According to r2SCAN+rVV10, a neutral In atom on Ge's site in clean strained-Ge (001) surface (2×1, −3.0% in-plane strain) (A = 1.20 nm² per surface cell) has a mean length of the In atom's bonds to the host (in the ninth atomic layer) of 2.53 Å.